Computed values

An In atom (neighbours O at 2.03, 2.04, 2.11 and 2.12 Å; nearest metal Ga at 3.39 Å; 3.14 Å from the defect) at interstitial H (charge 0; as H on metal; nearest metals Zn at 1.8 Å, Zn at 1.8 Å, In at 2.7 Å, Ga at 2.9 Å and In at 3.1 Å) in low-density a-InGaZnO4 (ρ = 4.75 g/cm³) was studied in LAK on r2SCAN geometries (remark: a learned potential made the glass; the structure isn't a minimum in HSE06; this form is never the stable one in HSE06), where its s contribution to the local spin moment in the PAW sphere equals -0.002 electrons, its p component of the local spin magnetization in the PAW sphere equals -0.003 electrons and its l = 2 spin population in the atom's PAW augmentation sphere equals 0.001 electrons.